Calculated properties

- RP-type layered perovskite Ca5Hf4O13, fully relaxed, space group Cmc2_1, axes of the ideal Ruddlesden-Popper cell with a ≤ b: r2SCAN+rVV10 (remark: not checked against measurements) mean polar displacement of Hf along a 0.019 Å, mean polar displacement of Hf along b 0.019 Å, mean polar displacement of Hf along c 0.000 Å, ionic polarization from formal charges 7.6 μC/cm²
- perovskite SrHfO3 with 1 La for Sr and 1 K for Sr in 8 formula units, lowest arrangement found, stress-free, space group Pm, pseudocubic axes a ≤ b ≤ c: PBEsol (remark: not checked against measurements; includes local shifts around the defects) mean polar displacement of Hf along a 0.000 Å, mean polar displacement of Hf along b 0.008 Å, mean polar displacement of Hf along c 0.016 Å, ionic polarization from formal charges 4.2 μC/cm²